Computed values

Task: estimate the r2SCAN ΔSCF on r2SCAN+rVV10 geometries result for a C atom (bonded to 2 H, C and Zn; C-C 1.53 Å, C-Zn 1.96 Å) of intact adsorbed ZnEt2 on fluorinated monoclinic HfO2(-111), with 18.3 F per nm² (coverage 0.76 per nm²) (remark: its lab check passed, but had no case like this; the surface is metastable, as it has a lower form; a bond of the surface opens).
Answer: EB(C 1s) (adsorbate-free surface E_vac = 0, calibrated to one experimental line) 289.63 eV

Task: estimate the PBEsol ΔSCF on r2SCAN+rVV10 geometries result for a C atom (in C4H13N2Si; bonded to 3 H and N; one of 4 alike) of the adsorbed product of the step Ge-H* + SiH(NMe2)3 → Ge-SiH(NMe2)2* + HNMe2 on (2×1)-reconstructed Ge(100) surface with each dimer atom capped by one H (at a coverage of 0.78/nm²) (remark: its lab check passed, but had no case like this; the product may have lower forms).
Answer: EB(C 1s) (adsorbate-free surface E_vac = 0, calibrated to one experimental line) 289.93 eV